DFT results

Task: estimate the r²SCAN result for AlInPdBa (R3m).
Answer: resistivity times mean free path, ρλ (in the basal plane) 12.16 10⁻¹⁶ Ω m²

Q: What does GGA-PBEsol give for AlCuNb (P4/nmm)?
A: The resistivity times mean free path, ρλ (in the basal plane) is 9.085 10⁻¹⁶ Ω m², the resistivity times mean free path, ρλ (along c) is 22.67 10⁻¹⁶ Ω m², the Poisson's ratio (Hill average) is 0.341, the longitudinal speed of sound in a polycrystal is 5.510 km/s, the transverse speed of sound in a polycrystal is 2.704 km/s and the elastic Debye temperature is 365.9 K.